Computed values

Q: What does r2SCAN give for Ca2Ag2In (space group Immm)?
A: The PDOS(EF) of calcium 3d orbitals per eV per atom of Ca is 0.35, the PDOS(EF) of silver 4d orbitals per eV per atom of Ag is 0.040, the PDOS(EF) of indium 5s orbitals per eV per atom of In is 0.030 and the PDOS(EF) of indium 5p orbitals per eV per atom of In is 0.86.

Task: estimate the r2SCAN result for CuAg6Au12 (space group R-3).
Answer: PDOS(EF) of copper 3d orbitals per eV per atom of Cu 0.087, PDOS(EF) of silver 4d orbitals per eV per atom of Ag 0.044 and PDOS(EF) of gold 5d orbitals per eV per atom of Au 0.087